Simulation summary

We ran PBEsol on a (110)-oriented HfW surface in Pm-3m, cubic (14.0 Å slab) and found that its average nearest-neighbor distance is 2.778 Å, its extent of the slab's atomic coordinates along the surface normal is 11.73 Å and its shortest nearest-neighbor distance is 2.726 Å.
When a (11-20)-oriented Sn2GeSTe2 surface in P3m1, trigonal (4.2 Å slab) is calculated with PBEsol, the average nearest-neighbor distance is 2.680 Å, the extent of the slab's atomic coordinates along the surface normal is 2.171 Å and the shortest nearest-neighbor distance is 2.395 Å.
When a (11-20)-oriented InAl2Sb3 surface in P3m1, trigonal (9.0 Å slab) is calculated with PBE, the average nearest-neighbor distance is 2.708 Å, the extent of the slab's atomic coordinates along the surface normal is 7.727 Å and the shortest nearest-neighbor distance is 2.669 Å.
When a (010)-oriented W2Mo surface in Fmmm, orthorhombic (4.5 Å slab) is calculated with PBEsol, the average nearest-neighbor distance is 2.572 Å, the extent of the slab's atomic coordinates along the surface normal is 2.044 Å and the shortest nearest-neighbor distance is 2.559 Å.
When a freestanding sheet of VSnSe4 in P2/m, monoclinic (thickness 1 layer) is calculated with PBE+D3(BJ), the average nearest-neighbor distance is 2.546 Å, the thickness between the outermost atoms is 3.158 Å, the cell parameter a is 3.500 Å and the lattice parameter b is 6.584 Å.
When a freestanding sheet of stannous oxide in Pmn21, orthorhombic (N = 2 layers) is calculated with rVV10, the average nearest-neighbor distance is 2.165 Å, the thickness between the outermost atoms is 8.613 Å and the avg. interlayer spacing is 5.919 Å.
We ran LDA on a (110)-oriented strontium disilicide surface in I41/amd, tetragonal (7.7 Å slab) and found that its average nearest-neighbor distance is 2.569 Å, its extent of the slab's atomic coordinates along the surface normal is 6.230 Å and its shortest nearest-neighbor distance is 2.286 Å.
When a (0001)-oriented slab of aluminum oxide (roughly 11 Å in thickness, outermost Al sites occupied by In) is calculated with PBEsol, the average nearest-neighbor distance is 1.844 Å, the thickness between the outermost atoms is 9.601 Å and the nearest-neighbor distance between a substituted site and the rest of the film is 1.954 Å.
We ran PBE on the (10-11) surface of hcp Fe in P63/mmc (9.3 Å film) (remark: doubtful) and found that its average nearest-neighbor distance is 2.353 Å, its extent of the slab's atomic coordinates along the surface normal is 7.604 Å and its shortest nearest-neighbor distance is 2.298 Å.
When a (11-20)-oriented slab of lutetium diboride (roughly 10 Å in thickness, outermost Lu sites occupied by Sc) is calculated with PBEsol, the average nearest-neighbor distance is 2.011 Å, the thickness between the outermost atoms is 8.047 Å and the nearest-neighbor distance between a substituted site and the rest of the film is 2.582 Å.
When a (010)-oriented GST-225 surface in Cm, monoclinic (6.1 Å slab) is calculated with PBE, the average nearest-neighbor distance is 2.767 Å, the extent of the slab's atomic coordinates along the surface normal is 3.602 Å and the shortest nearest-neighbor distance is 2.713 Å.
When a (100)-oriented BaFe2PAs surface in I4mm, tetragonal (5.8 Å slab) is calculated with PBE (remark: doubtful), the average nearest-neighbor distance is 2.426 Å, the extent of the slab's atomic coordinates along the surface normal is 4.304 Å and the shortest nearest-neighbor distance is 2.113 Å.
When a (010)-oriented IrCS4 surface in P21/c, monoclinic (5.7 Å slab) is calculated with PBEsol, the average nearest-neighbor distance is 1.856 Å, the extent of the slab's atomic coordinates along the surface normal is 4.611 Å and the shortest nearest-neighbor distance is 1.576 Å.
We ran LDA on a (100)-oriented In2GaAs3 surface in I-4m2, tetragonal (8.3 Å slab) and found that its average nearest-neighbor distance is 2.515 Å, its extent of the slab's atomic coordinates along the surface normal is 6.853 Å and its shortest nearest-neighbor distance is 2.413 Å.
We ran PBEsol on a (11-20)-oriented MoRu surface in P-6m2, hexagonal (8.2 Å slab) and found that its average nearest-neighbor distance is 2.567 Å, its extent of the slab's atomic coordinates along the surface normal is 6.594 Å and its shortest nearest-neighbor distance is 2.530 Å.
When a (100)-oriented LaFePtSi2 surface in I-4m2, tetragonal (8.2 Å slab) is calculated with PBE (remark: doubtful), the average nearest-neighbor distance is 2.459 Å, the extent of the slab's atomic coordinates along the surface normal is 6.554 Å and the shortest nearest-neighbor distance is 2.275 Å.